{"compound": "Pb2Si", "space_group": "P3m1", "method": "HSE", "calculated band gap [eV]": 0.00}
{"compound": "BaInZnGa2", "space_group": "F222", "method": "HISS", "calculated band gap [eV]": 0.00}
{"compound": "KAgO2", "space_group": "Cmcm", "method": "HSE", "calculated band gap [eV]": 2.56}
{"compound": "V2MoPd", "space_group": "P4/mmm", "method": "GGA-PBEsol", "calculated band gap [eV]": 0.00}